Calculated properties

DFT (PBEsol) run on Mo4InC2As [P-6m2] finished: elastic constant C33 = 327.5 GPa, elastic constant C44 = 82.51 GPa, νH = 0.326, speed of sound (longitudinal, polycrystalline) = 5.877 km/s, transverse sound velocity vt of the polycrystalline aggregate = 2.984 km/s, Debye temperature from elastic constants = 415.5 K
r2SCAN+SOC run on Ga2AlBP4 [R3m] finished: average volume per atom = 18 Å³ per atom
optB86b-vdW run on ordered VNbMo0.5W0.5P3 [R3] finished: E_form = -0.8 eV/atom
DFT (PBEsol) run on BaAu2Ga2 [I4/mmm] finished: compression modulus = 71 GPa